1. CuZn$_{8}$ (110) [I4/mmm, no. 139], 11.4 Å film: HSE12s (remark: doubtful: it includes the strain energy of another functional's geometry) surface energy γ 0.94 J m-2
2. Zr8Au [I4/mmm], (100) surface, 9.5 Å film: DFT (PBEsol) surface energy γ 1.89 J m-2
3. Hf$_{3}$Si$_{2}$ (100) [P4/mbm, no. 127], 17.4 Å film: HSE06 hybrid DFT (remark: doubtful: it includes the strain energy of another functional's geometry) surface energy γ 2.50 J m-2
4. Zr$_{4}$NbPd$_{3}$ (110) [P4/mmm, no. 123], 7.2 Å film: r2SCAN+D3(BJ) surface energy γ 2.07 J m-2
5. PtCuAl [F-43m], (110) surface, 8.2 Å film: vdW-DF-cx (remark: doubtful: it includes the strain energy of another functional's geometry) surface energy γ 1.48 J m-2
6. LaPdSn [Pnma], (001) surface, 15.8 Å film: HSE06 hybrid DFT (remark: doubtful: it includes the strain energy of another functional's geometry) surface energy γ 1.24 J m-2
7. Ag$_{3}$CuAl$_{3}$ (110) [I4mm, no. 107], 6.3 Å film: HISS (remark: doubtful: it includes the strain energy of another functional's geometry) surface energy γ 0.98 J m-2
8. Zr$_{2}$Ta$_{3}$Ge$_{4}$ (100) [P2$_{1}$/c, no. 14], 13.0 Å film: r2SCAN+SOC (remark: doubtful: it includes the strain energy of another functional's geometry) surface energy γ 1.68 J m-2
9. BaSr$_{2}$Ca$_{4}$ (11$\bar{2}$0) [P3m1, no. 156], 8.0 Å film: DFT (PBEsol) surface energy γ 0.46 J m-2
10. Ru$_{2}$NiCu$_{5}$ (11$\bar{2}$0) [P3m1, no. 156], 6.4 Å film: r2SCAN meta-GGA surface energy γ 2.11 J m-2
11. TcP$_{3}$ (010) [Pnma, no. 62], 7.7 Å film: HSE06 hybrid DFT (remark: doubtful: it includes the strain energy of another functional's geometry) surface energy γ 1.75 J m-2
12. Sr$_{5}$Ca (010) [Pmmn, no. 59], 6.2 Å film: PET-OMat-S (machine-learned potential) surface energy γ 0.35 J m-2
13. La2Y3 [R-3m], (11-20) surface, 7.2 Å film: HSE06 hybrid DFT (remark: doubtful: it includes the strain energy of another functional's geometry) surface energy γ 0.98 J m-2
14. LaYAgCu (110) [F$\bar{4}$3m, no. 216], 12.7 Å film: r2SCAN+SOC surface energy γ 0.94 J m-2
15. Sr2NiCu [P63/mmc], (10-10) surface, 3.6 Å film: HSE06 hybrid DFT (remark: doubtful: it includes the strain energy of another functional's geometry) surface energy γ 0.75 J m-2
16. ordered AgTe$_{0.5}$S$_{1.5}$ (010) [Cc, no. 9], 17.0 Å film: r2SCAN+D3(BJ)-ATM+SOC (remark: doubtful: it includes the strain energy of another functional's geometry) surface energy γ 0.41 J m-2
17. Ga$_{2}$S$_{2}$Te (010) [Cc, no. 9], 10.4 Å film: HSEsol (remark: doubtful: it includes the strain energy of another functional's geometry) surface energy γ 0.60 J m-2
18. Ag3In [Pmmn], (100) surface, 4.7 Å film: r2SCAN meta-GGA surface energy γ 0.74 J m-2
19. double perovskite MgLa$_{2}$PtO$_{6}$ (010), 11.3 Å film: r2SCAN+D3(BJ)-ATM surface energy γ 1.78 J m-2
20. WRh3 [P63/mmc], (10-10) surface, 14.1 Å film: PET-OMAD-S (machine-learned potential) surface energy γ 2.58 J m-2
21. Hf$_{4}$Se (100) [I$\bar{4}$2d, no. 122], 16.5 Å film: DFT (PBEsol) surface energy γ 1.71 J m-2
22. Mg$_{5}$Zr$_{4}$ (110) [I4/mmm, no. 139], 13.9 Å film: r2SCAN+SOC (remark: doubtful: it includes the strain energy of another functional's geometry) surface energy γ 1.89 J m-2
23. Sc$_{6}$RuCo (100) [I4/mmm, no. 139], 4.4 Å film: DFT (PBEsol) surface energy γ 1.30 J m-2
24. Y$_{5}$PdCu$_{4}$ (101) [P4/mmm, no. 123], 10.1 Å film: r2SCAN+D3(BJ) surface energy γ 1.70 J m-2